Simulation summary

GeSn (6.25% Sn)/GaAs heterostructure on GaAs(110) by HSE06 + spin-orbit coupling → barrier height for holes going from the first layer to the second layer 0.726 eV, calculated Eg(first layer) 0.483 eV, calculated Eg(second layer) 1.304 eV
HfGe on c-BN(001) by r2SCAN with HSE06 band edges (remark: this method failed its lab check) → electron injection barrier 3.38 eV, hole injection barrier 2.40 eV
hexagonal MoN(10-10)/monoclinic V2Se9(110) interface by r2SCAN+rVV10 with HSE06 band edges (remark: this method failed a lab check: a barrier's change between two metals on one substrate) → electron injection barrier 0.53 eV, hole injection barrier 1.01 eV
cubic Li2AgSb(110) grown on cubic ZnSe(110) by r2SCAN+rVV10 → work of separation 0.49 J/m2, minimum atom–atom distance between film and substrate 2.49 angstrom, dipole-induced potential shift at the interface -0.40 eV
cubic AlP(110) grown on yellow TlI(001) by r2SCAN+rVV10 → work of separation 0.62 J/m2, minimum atom–atom distance between film and substrate 2.66 angstrom, dipole-induced potential shift at the interface 0.94 eV
W in place of Ti at the interface of TiSi(111) on Si(001), 1.12×10¹⁴ per cm² by DFT (r2SCAN) (remark: an idealized interface; this method failed its lab check) → energy of an interstitial in bulk Si relative to the main interface site 3.91 eV, ΔE (substituting for Ti in TiSi atomic layer 2, relative to the main interface site) 0.00 eV, E(Ti site, TiSi atomic layer 3) − E(main interface site) 0.20 eV, energy at the Ti site in bulk TiSi relative to the main interface site 0.49 eV
hexagonal In2Se3(10-10) covered by orthorhombic perovskite BaTiO3(010) by r2SCAN+rVV10 with HSE06 band edges → barrier height for holes going from the film to the substrate -1.90 eV, barrier height for electrons going from the substrate to the film -0.25 eV
Cr3Si on 4H-SiC(0001) by r2SCAN with HSE06 band edges (remark: this method failed its lab check) → electron injection barrier 1.82 eV, hole injection barrier 1.31 eV
a-Zn0.6Ta0.4O1.6/GaN stack by r2SCAN with hybrid band edges (remark: a learned potential made the glass) → hole tunneling barrier 0.957 eV
amorphous Zn0.7Al0.3O1.15 on GaN by r2SCAN with hybrid band edges (remark: a learned potential made the glass) → hole tunneling barrier 0.919 eV
KNbO3/PbHfO3 heterostructure on KNbO3(001) by a dielectric-dependent hybrid + spin-orbit coupling → barrier height for holes going from the first layer to the second layer -0.704 eV, calculated Eg(first layer) 2.889 eV, calculated Eg(second layer) 3.058 eV
cubic ScSe(100)/orthorhombic Rb2P3(011) interface by r2SCAN+rVV10 with HSE06 band edges (remark: this method failed a lab check: a barrier's change between two metals on one substrate) → electron injection barrier 0.24 eV, hole injection barrier 1.12 eV
Cr on InGaP2(110) by r2SCAN with HSE06 band edges (remark: this method failed a lab check: a barrier's change between two contacts on one III–V crystal; this method failed a lab check: a barrier's change between two nitrides or other such compounds on Si or Ge) → electron injection barrier 0.73 eV, hole injection barrier 1.00 eV
Fm-3m CsH(100) on R-3m BaTiF6(11-20) by r2SCAN+rVV10 with HSE06 band edges → barrier height for holes going from the film to the substrate 5.80 eV, barrier height for electrons going from the substrate to the film 2.39 eV
t-ZrO2(001) covered by cubic SrN2O6(100) by r2SCAN+rVV10 with HSE06 band edges → barrier height for holes going from the film to the substrate -0.46 eV, barrier height for electrons going from the substrate to the film -0.37 eV
crystalline MoTiN2/a-ZrO2, with 7 O/nm² at the interface by DFT (r2SCAN) (remark: a learned potential made the glass; this method failed its lab check) → effective work function of the metal on the dielectric 5.410 eV
Ti4P3 on AlN(0001) by DFT (r2SCAN) → specific interface energy γi 2.27 J/m2
ScSn2 on Cd2SeTe(001) by r2SCAN with HSE06 band edges (remark: this method failed its lab check) → electron injection barrier -0.15 eV, hole injection barrier 1.25 eV
cubic PbS(111) covered by monoclinic Bi2Se3O10(100) by r2SCAN+rVV10 with HSE06 band edges → barrier height for holes going from the film to the substrate -4.40 eV
cubic TaC(100) grown on rhombohedral CaCN2(01-12) by r2SCAN+rVV10 (remark: this method failed a lab check: work of separation) → work of separation 0.80 J/m2
largely disordered La3Y/a-ZrO2, with 7 O/nm² at the interface by DFT (r2SCAN) (remark: a learned potential made the glass) → vacuum work function of the electrode cleaved from the insulator 2.730 eV
P63/mmc Nb4AlC3(0001) on Pnma Sb2Se3(100) by r2SCAN+rVV10 → minimum atom–atom distance between film and substrate 2.54 angstrom, dipole-induced potential shift at the interface -0.12 eV
TiAl2 on Ge(100) by DFT (r2SCAN) → specific interface energy γi 0.93 J/m2
Ti3Au on Ga2AsSb(001) by r2SCAN with HSE06 band edges (remark: this method failed its lab check) → electron injection barrier 0.04 eV, hole injection barrier 0.37 eV